First-principles data

Bi₂Nb₁₀O₇ (I4/mmm) was studied in r2SCAN, where its mean atomic volume equals 14.8 Å3/atom.